Computed values

formula	case	theory	remark	result
chd adsorbed on Ru(0001) precovered with 2.5 acac per nm²	1.59 nm² cell, acac: acetylacetonate, chd: 1,3-cyclohexadiene	rev-vdW-DF2	this method missed its lab check on clean surfaces	adsorption energy (negative values indicate binding) -1.36 eV
InMe3 adsorbed on bare monoclinic ZrO2(001)	coverage 0.93 per nm², intact	RPBE-D3//r2SCAN+rVV10	not checked against measurements; the surface is metastable, as it has a lower form	E$_{ads}$ (negative for stable adsorption) -1.05 eV
CF$_2$/Cl-covered GaN(0001), 3 Cl per 4 top Ga	undissociated, 0.95 molecules/nm²	HSE06-D3//r2SCAN+rVV10	not checked against measurements; the slab has an unscreened polarization field; a bond of the surface opens	E$_{ads}$ (negative for stable adsorption) -0.79 eV
N$_2$O on Si(111) terminated by one Cl atom per surface Si atom	undissociated, 0.87 molecules/nm²	ωB97M-V//r2SCAN+rVV10	not checked against measurements	E$_{ads}$ (negative for stable adsorption) -0.15 eV
CH$_3$OH adsorbed on Mo(321) with a precoverage of 2.7 CH$_2$CHCH$_2$ nm⁻²	surface cell area 1.11 nm²	optB88-vdW//rev-vdW-DF2	the same calculation in rev-vdW-DF2 missed its lab check on clean surfaces	adsorption energy (negative values indicate binding) -0.77 eV; E$_{ads}$ − E$_{ads}$(clean surface), positive if weaker 0.27 eV
atomic Cl on Si-terminated IrSi(011) (b < a < c setting) with 12.7 F per nm² preadsorbed	surface cell area 1.57 nm²	optB88-vdW//rev-vdW-DF2	the same calculation in rev-vdW-DF2 missed its lab check on clean surfaces; the surface itself rearranges; the layer rearranges into a lower form than its reference; an adsorbed state may be short-lived; the search may have missed a lower arrangement of the layer; may include a further rebuilding of the surface; the layer is metastable	adsorption energy (negative values indicate binding) -1.88 eV; E$_{ads}$ − E$_{ads}$(clean surface), positive if weaker 1.72 eV
CH4 adsorbed on Al-terminated γ-TiAl(110) precovered with 4.4 Al(CH3) per nm²	surface cell area 1.37 nm²	rev-vdW-DF2	this method missed its lab check on clean surfaces	adsorption energy (negative values indicate binding) -0.15 eV; E$_{ads}$ − E$_{ads}$(clean surface), positive if weaker -0.04 eV
cyclo[CH2CH2CH2CH2CH2] adsorbed on Al-terminated D023-ZrAl3(110)	-	RPBE//rev-vdW-DF2	the same calculation in rev-vdW-DF2 missed its lab check	adsorption energy (negative values indicate binding) 0.15 eV; E$_{form}$ using CH$_4$ gas and H$_2$ gas as references 4.26 eV